With LAK on r2SCAN geometries, we obtain for a Zn atom (bonded to 4 O; 3.73 Å from the defect) at an O vacancy (charge +2; the missing O was bonded to 2 Ga and 3 Zn; nearest metals Zn at 2.1 Å, Ga at 2.2 Å, Zn at 2.4 Å, Zn at 2.4 Å and Ga at 2.8 Å) in InGaZnO₄ (amorphous, low density, 5.53 g/cm³) (remark: such values missed their lab check; a learned potential made the glass; includes a lasting rearrangement of the glass; the sign means little, as η is near 1) a ⁶⁷Zn NQCC (C_Q) of 17.5 MHz.

Calculations on a Zn atom (bonded to 4 O; 2.57 Å from the defect) at interstitial H (charge -1; as a hydroxyl; nearest metals Zn at 2.5 Å, Ga at 2.6 Å, Zn at 2.6 Å, Zn at 2.6 Å and Zn at 2.6 Å) in a-GaZnO (Ga:Zn = 1:1) with LAK on r2SCAN geometries (remark: such values missed their lab check; a learned potential made the glass; it may ionize in a larger cell; metals trap two of the electrons, and in HSE06 such forms are almost never as stable as charge +1; includes a lasting rearrangement of the glass) yield a ⁶⁷Zn NQCC (C_Q) of -38.1 MHz.

Calculations on a Zn atom (bonded to 4 O at 1.87 to 2.16 Å) in amorphous In-Ga-Zn oxide (In:Ga:Zn = 2:1:2) (defect-free, quenched sample 2) with DFT (r2SCAN) (remark: such values missed their lab check; a learned potential made the glass) yield a ⁶⁷Zn NQCC (C_Q) of 33.2 MHz and a quadrupolar asymmetry parameter ηQ of 0.27.

With r2SCAN with semicore states, we obtain for a Zn atom (bonded to 4 O at 1.93 to 2.00 Å) in In-Ga-Zn oxide (amorphous, 2:2:1 metal atomic ratio) (defect-free, quenched sample 3) (remark: such values missed their lab check; a learned potential made the glass) a ⁶⁷Zn NQCC (C_Q) of 16.1 MHz.

With LAK on r2SCAN geometries, we obtain for a Zn atom (bonded to 4 O; 2.83 Å from the defect) at an O vacancy holding one H (charge -1; as H on metal; the missing O was bonded to 3 In; nearest metals Ga at 1.6 Å, In at 2.1 Å, In at 2.1 Å, In at 2.2 Å and In at 3.9 Å) in amorphous In-Ga-Zn oxide (In:Ga:Zn = 10:1:1) (remark: such values missed their lab check; a learned potential made the glass; it may ionize in a larger cell; metals trap two of the electrons, and in HSE06 such forms are almost never as stable as charge +1) a ⁶⁷Zn NQCC (C_Q) of 23.1 MHz.

Calculations on a Zn atom (bonded to 4 O; 3.97 Å from the defect) at interstitial H (charge +1; as a hydroxyl; nearest metals Zn at 2.3 Å, In at 2.4 Å, In at 2.5 Å, Zn at 2.6 Å and In at 3.0 Å) in amorphous In-Ga-Zn oxide (In:Ga:Zn = 5:1:6) with DFT (r2SCAN) (remark: such values missed their lab check; a learned potential made the glass) yield a ⁶⁷Zn NQCC (C_Q) of 29.4 MHz and a quadrupolar asymmetry parameter ηQ of 0.27.

Calculations on a Zn atom (bonded to 3 O and 1 H; to 4 O without the defect; 2.07 Å from the defect) at an O vacancy holding one H (charge +1; as H on metal; the missing O was bonded to 2 In and 1 Zn; nearest metals In at 2.0 Å, Zn at 2.1 Å, In at 2.1 Å, Ga at 3.5 Å and In at 3.5 Å) in In-Ga-Zn oxide (amorphous, 4:2:3 metal atomic ratio) with HSE06 on r2SCAN geometries (remark: such values missed their lab check; a learned potential made the glass) yield a ⁶⁷Zn NQCC (C_Q) of 53.6 MHz.

Calculations on a Zn atom (bonded to 3 O and 1 H; to 4 O without the defect; 1.80 Å from the defect) at an O vacancy holding one H (charge +1; as H on metal; the missing O was bonded to 1 Ga and 2 Zn; nearest metals Ga at 1.8 Å, Zn at 2.0 Å, Zn at 2.3 Å, Zn at 2.9 Å and Zn at 3.2 Å) in amorphous In-Ga-Zn oxide (In:Ga:Zn = 5:1:3) with HSE06 on r2SCAN geometries (remark: such values missed their lab check; a learned potential made the glass) yield a ⁶⁷Zn NQCC (C_Q) of 22.0 MHz.

Calculations on a Zn atom (bonded to 4 O; 3.91 Å from the defect) at an O vacancy (charge +2; the missing O was bonded to 1 Ga and 2 Zn; nearest metals Zn at 2.5 Å, Zn at 2.5 Å, Ga at 2.9 Å, Ga at 3.1 Å and Ga at 3.4 Å) in a-GaZnO (Ga:Zn = 1:2) with DFT (r2SCAN) (remark: such values missed their lab check; a learned potential made the glass; includes a lasting rearrangement of the glass) yield a ⁶⁷Zn NQCC (C_Q) of 30.2 MHz and a quadrupolar asymmetry parameter ηQ of 0.59.

Calculations on a Zn atom (bonded to 4 O; 3.71 Å from the defect) at an O vacancy holding one H (charge -1; as H on metal; the missing O was bonded to 1 In, 1 Ga and 2 Zn; nearest metals Ga at 1.9 Å, Zn at 2.0 Å, Zn at 2.3 Å, In at 2.9 Å and Zn at 3.5 Å) in In-Ga-Zn oxide (amorphous, 1:3:6 metal atomic ratio) with LAK on r2SCAN geometries (remark: such values missed their lab check; a learned potential made the glass; it may ionize in a larger cell; metals trap two of the electrons, and in HSE06 such forms are almost never as stable as charge +1) yield a ⁶⁷Zn NQCC (C_Q) of -14.9 MHz.

With HSE06 on r2SCAN geometries, we obtain for a Zn atom (bonded to 4 O at 1.96 to 2.03 Å) in amorphous In-Ga-Zn oxide (In:Ga:Zn = 1:3:2) (defect-free, quenched sample 4) (remark: such values missed their lab check; a learned potential made the glass) a ⁶⁷Zn NQCC (C_Q) of 18.1 MHz.

With HSE06 on r2SCAN geometries, we obtain for a Zn atom (bonded to 4 O; 3.97 Å from the defect) at interstitial H (charge -1; as H on metal; nearest metals Zn at 1.7 Å, Zn at 1.7 Å, Zn at 2.9 Å, In at 2.9 Å and Zn at 3.1 Å) in a-InZnO (In:Zn = 1:3) (remark: such values missed their lab check; a learned potential made the glass; usually not the lowest form at this charge) a ⁶⁷Zn NQCC (C_Q) of 31.7 MHz.